Calculated properties

Crystal; Case; Functional; Remark; Isotropic ⁶⁹Ga hyperfine coupling a [MHz]; Axial ⁶⁹Ga hyperfine coupling b (A∥ = a + 2b) [MHz]
GaN; pair made of a Fe dopant on a Ga site and an As dopant on a N site, charge +1, spin 2, about C3v symmetry, nucleus: Ga with 4 N at 1.94 to 1.95 Å, 3.25 Å from the atom with the most spin, mean of 6 alike; DD-PBE0 on HSE06 geometries; "may be spin-contaminated; the isotropic part lacks core polarization"; 11.1; 1.52